Calculated properties

HSE06 hybrid DFT gives a substitutional Al impurity (Al_C) in diamond (C) (+1 charge state with 2 unpaired e⁻) (remark: rough, as its spin state depends on the k-points) a minimum aluminum–carbon separation r_min of 1.75 angstrom, a bond-stretching force constant k between Al and its nearest C neighbor of 30.7 eV/Å², an Al–C distance (2nd to 4th nearest C atoms) of 1.81 angstrom and a radial force constant kr between Al and each of the 2nd to 4th closest neighbouring C atoms of 19.7 eV/Å².